DFT results

a-InGaZnO₄ (cooling rate 3 K/ps), O atom (bonded to 1 In and 2 Ga at 1.84 to 2.32 Å), defect-free, quenched sample 8 by LAK on r²SCAN geometries (remark: such values missed their lab check; a learned potential made the glass) → ¹⁷O QCC (C_Q) 3.87 MHz
a-SiO₂ surface at a coverage of 4.1 Si-CH₃ nm⁻², etch step (*O)2Si(CH3)2 + HF(g) + H2O(g) → (*O)2SiF(CH3) + CH4(g) + H2O(g) (HF replacing CH3, with H2O as the proton's relay), at the Si that starts bonded to O at 1.64, O at 1.65, C at 1.84 and C at 1.85 Å, whose 1.85 Å bond breaks, 1.45 nm² cell by transition-state theory on r²SCAN+rVV10 (remark: this method missed its lab check on barriers; may include the release of crowding strain; one patch of a glass that a learned potential made; one site of one small amorphous model) → log10 of the elementary-step rate constant in s⁻¹ from the adsorbed state at T = 25 °C -21.2, log10 of the elementary-step rate constant in s⁻¹ from the adsorbed state at T = 250 °C -7.7, log10 of the elementary-step rate constant in s⁻¹ from the adsorbed state at T = 600 °C -0.5